Simulation summary

LDA run on indium phosphide (P63/mmc), (10-10) slab, 10.1 Å thick finished: density of states within about 0.2 eV of the Fermi level = 0.498 states/eV per atom
PBE run on NiGe, (001) film, about 9 Å thick, with Al for the outermost Ge (remark: doubtful) finished: density of states within about 0.2 eV of the Fermi level = 0.419 states/eV per atom
LDA run on 2H-TaS2 (P63/mmc), sheet, 3 layers finished: density of states within about 0.2 eV of the Fermi level = 0.755 states/eV per atom
PBE run on HfWC (hafnium tungsten carbide) (P3m1), (11-20) slab, 4.7 Å thick finished: density of states within about 0.2 eV of the Fermi level = 0.582 states/eV per atom
PBEsol run on tellurium, (0001) film, thickness of about 14 Å, with substitution of the outermost Te by S finished: density of states within about 0.2 eV of the Fermi level = 0.312 states/eV per atom
PBEsol run on MnP-type PdSn, (010) slab, 7.9 Å thick finished: density of states within about 0.2 eV of the Fermi level = 0.424 states/eV per atom
PBEsol run on AuAg2 intermetallic (P-3m1), (0001) slab, 14.5 Å thick finished: density of states within about 0.2 eV of the Fermi level = 0.296 states/eV per atom
r2SCAN run on vanadium disulfide (P-3m1) finished: density of states within about 0.2 eV of the Fermi level = 0.672 states/eV per atom, mean Fermi velocity = 3.441 10⁵ m/s
PBE run on CoAuTl2Al2 intermetallic (R-3m) finished: density of states within about 0.2 eV of the Fermi level = 0.567 states/eV per atom
LDA (VWN) run on LiTa2S4 (P-3m1) finished: density of states within about 0.2 eV of the Fermi level = 0.391 states/eV per atom
PBEsol run on gold monosulfide (P63mc), (10-10) slab, 9.9 Å thick finished: density of states within about 0.2 eV of the Fermi level = 0.699 states/eV per atom
MS2 run on gallium bismuthide (P4/nmm) finished: density of states within about 0.2 eV of the Fermi level = 0.312 states/eV per atom, mean Fermi velocity = 6.461 10⁵ m/s
LDA run on Ni2GaAs (nickel gallium arsenide) (Pmn21) finished: density of states within about 0.2 eV of the Fermi level = 0.393 states/eV per atom
BLYP run on TiGeSi (F222), (110) slab, 8.4 Å thick finished: density of states within about 0.2 eV of the Fermi level = 0.569 states/eV per atom
rev-vdW-DF2 run on tantalum hemicarbide, (10-10) film, thickness of about 11 Å, with substitution of the outermost Ta by Nb finished: density of states within about 0.2 eV of the Fermi level = 0.571 states/eV per atom
PBEsol run on TiTaC (titanium tantalum carbide) (Imma), (110) slab, 4.3 Å thick finished: density of states within about 0.2 eV of the Fermi level = 0.629 states/eV per atom
PBEsol run on PtPdSi (platinum palladium silicide) (P-62m), (10-10) slab, 16.7 Å thick finished: density of states within about 0.2 eV of the Fermi level = 0.240 states/eV per atom
r2SCAN+rVV10 run on Cr2In intermetallic (I4/mmm), (110) slab, 10.6 Å thick finished: density of states within about 0.2 eV of the Fermi level = 0.862 states/eV per atom
RPBE run on ordered Zr0.5Ti0.5Si2 (Amm2), (010) slab, 5.4 Å thick finished: density of states within about 0.2 eV of the Fermi level = 0.751 states/eV per atom
r2SCAN+SOC run on ordered Ta0.5Nb0.5C (P-3m1), (10-10) slab, 10.8 Å thick finished: density of states within about 0.2 eV of the Fermi level = 0.403 states/eV per atom
PBE+D3(BJ) run on Y2C2IBr (Cm), sheet, 2 monolayers finished: density of states within about 0.2 eV of the Fermi level = 0.282 states/eV per atom
PBE run on MnNiTe2 (P-3m1) finished: density of states within about 0.2 eV of the Fermi level = 0.532 states/eV per atom, mean Fermi velocity = 4.511 10⁵ m/s, spin polarisation near the Fermi level = 28.37 %, largest spin moment on one atom = 3.605 μB
PBEsol run on HfWN2 (hafnium tungsten nitride) (P-6m2), (11-20) slab, 7.4 Å thick finished: density of states within about 0.2 eV of the Fermi level = 0.558 states/eV per atom
r2SCAN run on CaAu2Cd intermetallic, (110) film, thickness of about 7 Å, with substitution of the outermost Ca by Mg (remark: doubtful) finished: density of states within about 0.2 eV of the Fermi level = 0.341 states/eV per atom
PBEsol run on TaNb2C3 (tantalum niobium carbide) (Immm), (010) slab, 6.7 Å thick (remark: doubtful) finished: density of states within about 0.2 eV of the Fermi level = 0.384 states/eV per atom
RPBE run on FeNiB2 (Pmn21) (remark: doubtful) finished: density of states within about 0.2 eV of the Fermi level = 0.374 states/eV per atom
PBEsol run on C54-titanium disilicide, (001) slab, 6.3 Å thick finished: density of states within about 0.2 eV of the Fermi level = 0.849 states/eV per atom
r2SCAN run on VWN2 (vanadium tungsten nitride) (Imm2), (100) slab, 7.0 Å thick finished: density of states within about 0.2 eV of the Fermi level = 0.505 states/eV per atom
PBE+D3(BJ) run on SiTe2 (P-3m1) finished: density of states within about 0.2 eV of the Fermi level = 0.474 states/eV per atom, mean Fermi velocity = 5.563 10⁵ m/s
PBE run on orthorhombic platinum silicide, (100) slab, 11.2 Å thick finished: density of states within about 0.2 eV of the Fermi level = 0.282 states/eV per atom
PBE+D3 run on Sr2CuO3 (Immm), (001) surface, 19.1 Å film (remark: doubtful) finished: density of states within about 0.2 eV of the Fermi level = 0.119 states/eV per atom
r2SCAN run on NiAg2Al3 intermetallic (P4/mmm), (110) slab, 8.4 Å thick finished: density of states within about 0.2 eV of the Fermi level = 0.318 states/eV per atom